First-principles data

r2SCAN predicts that the (010) facet of indium aluminum nitride (InAl₂N₃) (space group Cc) (9.7 Å film) has an electron affinity χ of 3.57 eV. LDA predicts that a Sc atom occupying a Hf lattice site in hafnium palladium silicide (HfPdSi) (space group Pnma) (1 in 8) (remark: doubtful: it includes the strain energy of another functional's geometry) has a substitution energy E_sub of -0.01 eV. r2SCAN gives a Cu atom occupying an Au lattice site in intermetallic Zr₂PdAu (space group P4/mmm) (1 in 8) a N(E) within ~0.4 eV of E_F of 0.966 states/eV per atom. BEEF-vdW predicts that an Ag atom occupying a Ni lattice site in intermetallic FeNiAu₂ (space group P4mm) (1 in 8) (remark: doubtful: it includes the strain energy of another functional's geometry) has a substitution energy E_sub of 0.52 eV. r²SCAN+D3(BJ) predicts that a Ta atom occupying a vanadium lattice site in 1T-vanadium ditelluride (space group P-3m1) (1 in 9) (remark: doubtful) has a net spin magnetisation per cell of 11.22 μ_B. r²SCAN+SOC gives the (010) surface of SrSn2Te3 (space group C2/m) (6.8 Å film) a work function Φ of 4.91 eV. r²SCAN+D3(BJ) gives an Y atom occupying a Zr lattice site in zirconium ditelluride (space group P6₃mc) (12.5% Y) a N(E) within ~0.4 eV of E_F of 0.232 states/eV per atom. r²SCAN+rVV10 gives N substituting for O (next to 1 Pd) in Sr2PdO4 (space group Pbam) (1 in 16) a net spin magnetisation per cell of 1 μ_B and a maximum spin magnetic moment on a single atom of 0.683 μ_B. r2SCAN gives a (001) film of lanthanum nickel silicide (La₂Ni₃Si₂) (about 12 Å thick (on the ordered crystal's own axes), with Cu for the outermost Ni) a N(E) within ~0.2 eV of E_F of 0.739 states/eV per atom. r2SCAN predicts that the (001) surface of MoSi2 (space group Pnma) (16.7 Å film) has a specific surface energy of 2.76 J/m^2. LDA gives nickel tin antimonide (NiSnSb) (space group R-3m) a formation energy per atom of -0.14 eV/atom. PBEsol+DMFT gives intermetallic Fe₃Ni₇ (space group C2/m) a maximum PM-phase persistent d-shell moment of 2.545 μ_B and a largest instantaneous d-shell magnetic moment of 2.759 μ_B.